At the hybrid DFT (HSE06) level, Cu<sub>2</sub>O (space group No. 224) shows a calculated maximum gap around the Fermi energy of 2.042 eV and a calculated HOMO-LUMO energy gap ΔE<sub>HL</sub> of 2.042 eV. When Cu2O (Pn-3m) is measured, the band gap is 2.17 eV (cuprite).